Simulation summary

the reaction N2H4* → 2 NH2* on Ru(10-15) precovered with 2.2 tmm per nm², 1.35 nm² cell, tmm: trimethylenemethane by optB88-vdW//rev-vdW-DF2 (remark: the same calculation in rev-vdW-DF2 missed its lab check on clean surfaces' barriers; the layer has a lower arrangement that the search missed; counts from the reactant's rearranged layer; the search may have missed a lower arrangement of the layer) -> E_a,rev (from separately adsorbed products) 3.01 eV, change in apparent activation energy relative to the clean surface, both measured from the gas phase 0.37 eV
surface step WCl_ads → W_ads + Cl_ads on tetragonal WSi2(112) (Si-terminated) with 12.1 Si per nm² preadsorbed, surface cell area 1.24 nm² by r²SCAN+rVV10//rev-vdW-DF2 (remark: the same calculation in rev-vdW-DF2 missed its lab check on clean surfaces' barriers; the surface itself rearranges; the layer rearranges into a higher form than its reference, and a lower one may exist) -> E_a,rev (from separately adsorbed products) 0.80 eV
CH3CH2I(ads) → CH3CHI(ads) + H(ads) on Mo(110) at a PhEt precoverage of 1.7 nm⁻², 1.75 nm² cell, PhEt: ethylbenzene by optB88-vdW//rev-vdW-DF2 (remark: the same calculation in rev-vdW-DF2 missed its lab check on clean surfaces' barriers; an adsorbed state may be short-lived; the barrier may be far too high, as the path may not begin at the reactant's lowest pose; the layer rearranges into a higher form than its reference, and a lower one may exist; the search may have missed a lower arrangement of the layer; the path may rise further; only an estimate, as no saddle converged; further bonds break past the saddle; the top lies below the separated reactants or products) -> E_a,rev (from separately adsorbed products) -1.22 eV
SiH3SiH2* → SiH3* + SiH2* over CsCl-type RuSi(110) terminated by Ru and Si, Si precoverage 8.2 nm⁻², surface cell area 0.97 nm² by optB88-vdW//rev-vdW-DF2 (remark: the same calculation in rev-vdW-DF2 missed its lab check on clean surfaces' barriers; a pose with a barely broken bond is lower; an adsorbed state may be short-lived) -> E_a,rev (from separately adsorbed products) 1.21 eV
SiHCl3* → SiHCl2* + Cl* on Si-terminated Mo3Si(110) with 8.9 Si/nm² preadsorbed, surface cell area 1.35 nm² by RPBE//rev-vdW-DF2 -> E_a,rev (from separately adsorbed products) 1.69 eV, apparent activation barrier, referenced to the gas-phase reactant 1.12 eV
reaction SiHCl3* → SiHCl2* + Cl* on Co/Si-terminated CoSi(100) precovered with 8.5 Cl per nm², surface cell area 1.17 nm² by RPBE//rev-vdW-DF2 (remark: the surface itself rearranges; the layer rearranges into a higher form than its reference, and a lower one may exist; the saddle has no imaginary mode on a rigid slab) -> E_a,rev (from separately adsorbed products) 0.80 eV
the reaction NiCl2* + Si* → NiCl* + SiCl* on Si-terminated NiSi2(111) precovered with 15.6 Si per nm², 1.15 nm² cell by optB88-vdW//rev-vdW-DF2 (remark: the same calculation in rev-vdW-DF2 missed its lab check on clean surfaces' barriers; an adsorbed state may be short-lived; the surface itself rearranges; a lower path, on which other bonds change too, may exist; the path may rise further; only an estimate, as no saddle converged) -> E_a,rev (from separately adsorbed products) 1.22 eV
Si2H6(a) → SiH3SiH2(a) + H(a) on Si-terminated t-MoSi2(112) predosed to a coverage of 7.3 O atoms/nm², surface cell area 1.24 nm² by RPBE//rev-vdW-DF2 (remark: the surface itself rearranges; the layer rearranges into a lower form than its reference; counts from the reactant's rearranged layer; may include a further rebuilding of the surface; a lower path may have been missed) -> E_a,rev (from separately adsorbed products) 0.80 eV
Rh(CO)2* → Rh(CO)* + CO* on the Al/Rh-terminated RhAl(110) surface with 11.9 preadsorbed Al atoms/nm², surface cell area 1.01 nm² by RPBE//rev-vdW-DF2 (remark: the surface itself rearranges; the barrier may be too high, as the path starts above the reactants' lowest state) -> E_a,rev (from separately adsorbed products) 0.86 eV
the reaction CH4* → CH3* + H* on Si-terminated IrSi(011) (axes b < a < c) precovered with 10.2 F per nm², 1.57 nm² cell by r²SCAN+rVV10//rev-vdW-DF2 (remark: the same calculation in rev-vdW-DF2 missed its lab check on clean surfaces' barriers; the surface itself rearranges; the layer rearranges into a lower form than its reference; an adsorbed state may be short-lived; the layer has a lower arrangement that the search missed; the search may have missed a lower arrangement of the layer; may include a further rebuilding of the surface; the products may have a lower form, or attract; a reactant or product has no intact minimum) -> E_a,rev (from separately adsorbed products) 0.59 eV
Si2H6* scission to SiH3SiH2* + H* over Ni-terminated δ-phase Ni2Si (100) (lattice axes b < a < c) carrying 5.7 preadsorbed CO per nm², surface cell area 1.05 nm² by r²SCAN+rVV10//rev-vdW-DF2 (remark: the same calculation in rev-vdW-DF2 missed its lab check on clean surfaces' barriers; the layer rearranges into a higher form than its reference, and a lower one may exist) -> E_a,rev (from separately adsorbed products) 0.44 eV